DFT results

Compound  Symmetry  Theory  Bulk modulus [GPa]
Ti2Cr2CuTe8  Imm2  SevenNet-l3i5 (machine-learned potential)  32
Ti8PbSi3N4  R-3m  GGA-PBEsol  172
YCo2Ge2  P4/nmm  MACE-MPA-0 (machine-learned potential)  127
calcium pyroniobate  C2/m  MACE-MPA-0 (machine-learned potential)  76
Sc3AlN4  P-43m  optB86b-vdW  155
Cu2Si  P-62m  PET-MAD-S 1.6 (machine-learned potential)  128
Y5PtAu4  P4/mmm  GGA-PBEsol  101
TiPtIn  P-62m  GGA-PBEsol  148
Zr4S7Se  Cm  PET-OMat-S+D3(BJ) (machine-learned potential)  42
TiNbMnRu  F-43m  PET-OMat-S (machine-learned potential)  207
Pt2Pd3Cu  P4/mmm  GGA-PBEsol  225
MgHg2ZnS4  P3m1  PET-MAD-S 1.6 (machine-learned potential)  59
Hg7Se2Te5  Cm  PET-OMAD-S (machine-learned potential)  42
Hf3MnN  Cmcm  r²SCAN  185
Y3ScAg2  P4/mmm  GGA-PBEsol  62
Sc2ZrCoCu2Al3  Amm2  PET-OMat-S (machine-learned potential)  103